Q: What does r2SCAN+rVV10 give for the (0001) surface of InCrO3 in R-3 (9.4 Å film)?
A: The EA is 3.25 eV.

Task: estimate the DFT (PBEsol) result for Ru2Cu3Pt5Al4 in Amm2.
Answer: ΔE_f -0.27 eV/atom

Q: What does vdW-DF-cx give for the (11-20) face of PSbZr2 in P6_3/mmc, #194 (9.5 Å film)?
A: The DOS within ~0.2 eV of E_F is 0.452 states/eV per atom.

Task: estimate the HSE06 hybrid DFT result for a neutral F vacancy (site 2 of 2) in CsH4MnO2F4 in C2/c (24-atom cell).
Answer: calculated E_LUMO − E_HOMO 1.996 eV, total magnetic moment per cell 9 μ_B and maximum atom-resolved spin moment 4.594 μ_B

Task: estimate the r2SCAN meta-GGA result for a neutral Co antisite on the Y site (CoY) in LaYCo2 intermetallic in Amm2, #38 (28-atom cell, from the pure elements) (remark: doubtful).
Answer: E_form -0.44 eV

Q: What does HSE06 hybrid DFT give for a neutral Pt vacancy (VPt) in BaPtZn intermetallic in P6_3/mmc, #194 (24-atom cell)?
A: The DOS within ~0.4 eV of E_F is 0.387 states/eV per atom.

Task: estimate the optB88-vdW result for Na replacing Al (NaAl) in cubic AlN in F-43m, #216 (1 in 27) (remark: doubtful: it includes the strain energy of another functional's geometry).
Answer: energy of substitution 6.96 eV

Task: estimate the r2SCAN meta-GGA result for a neutral P interstitial (P_i) in zirconium nickel silicide (ZrNiSi) in Pnma, #62 (24-atom cell).
Answer: DOS within ~0.4 eV of E_F 0.459 states/eV per atom

Q: What does rVV10 give for HfSbTe4 in C2/m, #12?
A: The compression modulus is 32 GPa.

Task: estimate the PET-OMAD-S (machine-learned potential) result for ZrNb2C2 in Immm.
Answer: polycrystalline shear modulus in the Voigt-Reuss-Hill approximation 132.9 GPa, polycrystalline Young's modulus (Hill) 325.6 GPa, Poisson's ratio (Voigt–Reuss–Hill average) 0.225, isotropic aggregate V_P 7.180 km/s, polycrystalline transverse sound velocity 4.276 km/s and θ_D^el 588.2 K

Q: What does r2SCAN meta-GGA give for zirconium platinum silicide (ZrPt2Si2) in Fmmm, #69 (remark: doubtful: the cells may differ in a second way, such as a distortion that only some of them made, so their differences needn't come from the stated change)?
A: The a-axis lattice constant is 5.522 angstrom, the cell length b is 5.807 angstrom and the cell parameter along the c axis is 10.04 angstrom.

Q: What does optB86b-vdW give for BrCl3Ta in Immm, #71?
A: The calculated E_LUMO − E_HOMO is 1.118 eV.